Simulation summary

At the one-shot HSE06 on r2SCAN+rVV10 orbitals and geometries level, a free-standing (101) film of 8 cation layers cut from polar orthorhombic (Pca21) Hf0.5Zr0.5O2 (polar axis c, Hf and Zr in alternate planes, at +3% biaxial strain, with 1 × (OH⁻ added on the positive face and H⁺ added on the negative face) per 39 Å² cell) (remark: not checked against measurements; includes the effect of the field from its faces' net charge; the bare film is only metastable) shows an energy of reaction of the pristine film with H2O, per charge pair formed on its faces (negative if exothermic) of -2.188 eV. At the PBEsol on r2SCAN+rVV10 geometries level, a vacuum-separated ZrO2 (010) slab containing 6 cation planes and constructed from the non-centrosymmetric orthorhombic structure (space group Pca2_1) (polar axis c, with 2 HCl taken up on each face per 27 Å² cell) (remark: not checked against measurements; the bare film is only metastable) shows an average adsorption energy E_ads per HCl molecule, referenced to the clean slab (negative if favourable) of -1.691 eV.